Crystal  System  Functional  Remark  Result
slab model of the monoclinic ZrO2 (-111) surface (P21/c, free-standing, 6 cation layers)  2×1 surface cell, unpassivated surfaces, 2 La_Zr and 1 V_O per 89 Å² supercell, dopants in the first (outermost) cation layer  one-shot HSE06 on r²SCAN+rVV10 orbitals and geometries  not checked against measurements; the k-mesh can miss a band edge  ionization energy (IE) on the side nearer the dopant atoms 6.85 eV; energy from the valence band maximum to the vacuum level at the far face 7.60 eV; electron affinity Eea of the film face nearer the dopant atoms 1.77 eV; EA (far face) 2.52 eV; calculated electronic band gap (counting any surface states) 5.08 eV
slab model of the monoclinic ZrO2 (010) surface (P21/c, free-standing, 6 cation layers)  with 1 × (3 O → 2 N) substitution on each surface per 27 Å² cell  one-shot HSE06 on r²SCAN+rVV10 orbitals and geometries  this method missed its lab check; the k-mesh can miss a band edge  IP (bulk VBM, average of both sides) 6.86 eV
slab model of the tetragonal HfO2 (112) surface (P42/nmc, free-standing, 8 cation layers)  indexed in a 3.6 × 3.6 × 5.2 Å basis, double-sided HCl adsorption, 3 per side per 36 Å² cell  one-shot HSE06 on r²SCAN+rVV10 orbitals and geometries  not checked against measurements; it may have no barrier to the lower form; sensitive to the arrangement of H; only metastable; the k-mesh can miss a band edge  depth of the valence band maximum below the higher of the two surface vacuum levels 8.75 eV; E_vac − E_VBM at the surface with the lower E_vac 8.59 eV; EA (higher-vacuum-level surface) 3.53 eV; electron affinity (EA) on the lower-vacuum-level side 3.37 eV
freestanding HfO2 membrane with (111) faces and 6 cation layers, derived from the polar oIII polymorph (Pca2_1)  polar axis c, with 1 × (OH⁻ added on the positive face and H⁺ added on the negative face), doped with 1 La for Hf and 1 interstitial H per 45 Å² cell, dopants in the middle layers  r²SCAN+rVV10  not checked against measurements; sensitive to the arrangement of H; the k-mesh can miss a band edge  IE (positive polar face) 6.51 eV; ionization energy of the negative polar surface 6.16 eV; electron affinity (positive polarization face) 2.06 eV; electron affinity of the negative polar surface 1.71 eV; calculated electronic band gap (counting any surface states) 4.45 eV
unsupported slab model of β-Ga2O3(100) built from 6 cation layers of the C2/m crystal  indexed on a 12.2 × 3.0 × 5.8 Å cell, 2×1 cell, bare, doped with 1 Mg for Ga and 1 interstitial H per 35 Å² cell, dopants in the outermost cation layer  r²SCAN+rVV10  not checked against measurements; the k-mesh can miss a band edge  ionization energy (IE) on the side nearer the dopant atoms 6.16 eV; energy from the valence band maximum to the vacuum level at the far face 7.26 eV; electron affinity Eea of the film face nearer the dopant atoms 3.29 eV; EA (far face) 4.38 eV; calculated electronic band gap (counting any surface states) 2.87 eV
unsupported (001) nanosheet comprising 6 cationic layers of antipolar Pbca-Hf0.5Zr0.5O2  indices based on a 10.0 × 5.2 × 5.1 Å unit cell, layered Hf/Zr ordering, 2 adsorbed HF per face, 53 Å² surface cell  one-shot HSE06 on r²SCAN+rVV10 orbitals and geometries  this method missed its lab check; sensitive to the arrangement of H; the k-mesh can miss a band edge  IP (bulk VBM, average of both sides) 8.07 eV
slab model of the tetragonal ZrO2 (101) surface (P42/nmc, free-standing, 6 cation layers)  indexed with a = 3.6 Å, b = 3.6 Å, c = 5.2 Å, clean slab, 2 Zr replaced by Sm in the middle layers, with 1 O vacancy, per 45 Å² cell  r²SCAN+rVV10  not checked against measurements; the doped film is only metastable; the k-mesh can miss a band edge; 4f levels left out  depth of the valence band maximum below the higher of the two surface vacuum levels 7.16 eV; E_vac − E_VBM at the surface with the lower E_vac 7.11 eV; EA (higher-vacuum-level surface) 2.96 eV; electron affinity (EA) on the lower-vacuum-level side 2.90 eV; calculated electronic band gap (counting any surface states) 4.20 eV
slab model of the monoclinic Hf0.5Zr0.5O2 (001) surface (P21/c, free-standing, 6 cation layers)  planes alternating Hf and Zr, 2×1 in-plane supercell, unpassivated, 1 Sr substituting Hf plus 1 O vacancy per 53 Å² surface cell, dopants in the top cation layer at the lower-vacuum-level face of the undoped film  r²SCAN+rVV10  not checked against measurements; includes a lasting rearrangement of the host; the k-mesh can miss a band edge  IE at the face with the higher vacuum level in the undoped film 7.96 eV; ionisation potential at the surface with the lower vacuum level before doping 6.19 eV; electron affinity at the face with the higher vacuum level before doping 4.06 eV; electron affinity at the face with the lower vacuum level before doping 2.28 eV; calculated electronic band gap (counting any surface states) 3.90 eV
substrate-free TiO2 film (tetragonal rutile, P42/mnm) with (110) orientation and 6 layers of cations  2×1, no adsorbates, 1 La_Ti + 1 F_O / 38 Å², dopants in cation layer 2 counted from the surface  r²SCAN+rVV10  not checked against measurements; the k-mesh can miss a band edge  ionization energy (IE) on the side nearer the dopant atoms 7.98 eV; energy from the valence band maximum to the vacuum level at the far face 7.54 eV; electron affinity Eea of the film face nearer the dopant atoms 5.70 eV; EA (far face) 5.26 eV; calculated electronic band gap (counting any surface states) 2.28 eV
slab model of the tetragonal ZrO2 (101) surface (P42/nmc, free-standing, 6 cation layers)  3.6 × 3.6 × 5.2 Å cell setting, bare surfaces, 2 Zr replaced by Dy in the 2nd cation layer and 1 O removed from the slab per 45 Å² cell  r²SCAN+rVV10  not checked against measurements; the k-mesh can miss a band edge; 4f levels left out  ionization energy (IE) on the side nearer the dopant atoms 6.12 eV; energy from the valence band maximum to the vacuum level at the far face 7.14 eV; electron affinity Eea of the film face nearer the dopant atoms 1.97 eV; EA (far face) 3.00 eV; calculated electronic band gap (counting any surface states) 4.14 eV
freestanding SnO2 thin film with (001) surfaces and 4 cation layers derived from the orthorhombic α-PbO2-type structure (Pbcn)  indices based on a 4.7 × 5.7 × 5.2 Å unit cell, bare surfaces  r²SCAN+rVV10  not checked against measurements; it may have no barrier to the lower form; only metastable; the k-mesh can miss a band edge  IP (average of both sides) 7.57 eV; electron affinity χ (two-surface average) 6.43 eV
unsupported (001) nanosheet comprising 6 cationic layers of antipolar Pbca-HfO2  bare surfaces, (hkl) referred to 10.0 × 5.2 × 5.0 Å, 1 Al-for-Hf substitution and 1 H interstitial per 52 Å² cell, dopants in the outermost cation layer  r²SCAN+rVV10  not checked against measurements; the k-mesh can miss a band edge  ionization energy (IE) on the side nearer the dopant atoms 6.10 eV; energy from the valence band maximum to the vacuum level at the far face 7.09 eV; electron affinity Eea of the film face nearer the dopant atoms 2.36 eV; EA (far face) 3.35 eV; calculated electronic band gap (counting any surface states) 3.73 eV
a free-standing (0001) film of 6 cation layers cut from hexagonal (P-3m1) La2O3  indexed on a 3.9 × 3.9 × 6.1 Å cell, 2×2 cell, bare, doped with 2 Sr for La and 1 O vacancy per 53 Å² cell, dopants in the second cation layer  one-shot HSE06 on r²SCAN+rVV10 orbitals and geometries  not checked against measurements; the k-mesh can miss a band edge  ionization energy (IE) on the side nearer the dopant atoms 6.36 eV; energy from the valence band maximum to the vacuum level at the far face 6.18 eV; electron affinity Eea of the film face nearer the dopant atoms 1.56 eV; EA (far face) 1.38 eV; calculated electronic band gap (counting any surface states) 4.80 eV
substrate-free TiO2 film (tetragonal rutile, P42/mnm) with (110) orientation and 6 layers of cations  1 Be_Ti and 1 V_O in a bare 2×1 cell of 38 Å², dopants in the first subsurface cation layer  one-shot HSE06 on r²SCAN+rVV10 orbitals and geometries  not checked against measurements; the k-mesh can miss a band edge  ionization energy (IE) on the side nearer the dopant atoms 8.41 eV; energy from the valence band maximum to the vacuum level at the far face 8.36 eV
free-standing 4-cation-layer (0001) slab of hexagonal P-3m1 La2O3  1 × (3 oxygen replaced by 2 nitrogen) on each side per 53 Å² cell, 2×2 in-plane supercell, Miller indices from a 3.9×3.9×6.1 Å cell  r²SCAN+rVV10  not checked against measurements; the k-mesh can miss a band edge  IP (average of both sides) 4.12 eV; electron affinity χ (two-surface average) 2.16 eV; calculated electronic band gap (counting any surface states) 1.96 eV
slab model of the tetragonal ZrO2 (101) surface (P42/nmc, free-standing, 6 cation layers)  indexed on a 3.6 × 3.6 × 5.2 Å cell, bare, doped with 1 Y for Zr and 1 interstitial H per 45 Å² cell, dopants in the middle layers  r²SCAN+rVV10  not checked against measurements; the doped film is only metastable; the k-mesh can miss a band edge  depth of the valence band maximum below the higher of the two surface vacuum levels 7.17 eV; E_vac − E_VBM at the surface with the lower E_vac 6.85 eV; EA (higher-vacuum-level surface) 3.09 eV; electron affinity (EA) on the lower-vacuum-level side 2.76 eV; calculated electronic band gap (counting any surface states) 4.09 eV